DFT (r2SCAN) gives the V_O defect in rhombohedral perovskite LaAlO3 (lowest-energy configuration for each charge state) (remark: rough, as the host's stress is far from linear; not checked against measurements) a pressure coefficient of the transition level's height above the valence band (+1/0) of -3 meV/GPa and a pressure coefficient of the transition level's depth below the conduction band (+1/0) of -2 meV/GPa.